Q: What does r2SCAN give for F at the coincidence interface of Ru(0001) with β-Si3N4(0001) (most stable site, one solute atom per 1.58 nm², matched at 25:3 surface cells, rotated by 30°, Si3N4 strained by 2.6% and 2.6%) (remark: an idealized interface, with no sites tried inside the Si3N4)?
A: The solute-to-nearest-Si distance for the F solute is 1.60 Å, the Bader charge of the F solute is -0.92 e and the F solute Voronoi volume is 14.3 Å³.